Simulation summary

According to LAK on r²SCAN geometries, a Zn atom (bonded to 4 O at 1.88 to 2.05 Å) in amorphous InGaZnO4 of low density (5.24 g/cm³) (defect-free, quenched sample 2) (remark: such values missed their lab check; a learned potential made the glass) has a quadrupole coupling C_Q of ⁶⁷Zn of -27.0 MHz.